Calculated properties

formula & space group & case & functional & remark & mean outward shift of the defect site's first shell of neighbours [Å] & largest shift of a host atom [Å] \\
\hline
MgY$_2$HfO$_6$ & R3 & Vac$_{O}$[0] (site 1 of 2), 40-atom supercell & r2SCAN & - & 0.021 & 0.052 \\
YPt$_6$Ga & P4/mmm & Ga$_{Y}$[0], 32-atom supercell & r2SCAN & - & -0.068 & 0.113 \\
Hf$_2$InTe$_4$ & P2/m & In$_{Hf}$[0] (site 2 of 2), 28-atom supercell & r2SCAN & - & 0.099 & 0.136 \\
MnCo3Al4 & P4/mmm & neutral Co vacancy (site 2 of 2), 32-atom cell & r2SCAN & doubtful & -0.041 & 0.058 \\
C15 YbCo$_2$ & - & Co$_{Yb}$[0], 24-atom supercell & PBEsol & - & -0.067 & 0.108 \\
Mg$_2$IrInO$_6$ & R3 & Vac$_{Mg}$[0] (site 2 of 2), 40-atom supercell & r2SCAN & not the ground state & 0.140 & 0.164 \\
In$_4$GaAl$_2$P$_7$ & Imm2 & Vac$_{Al}$[0] (site 1 of 2), 28-atom supercell & HSE06 & - & -0.329 & 1.281 \\
Ta2Ru & Cmcm & neutral Ta-on-Ru antisite, 36-atom cell & r2SCAN & - & 0.015 & 0.040 \\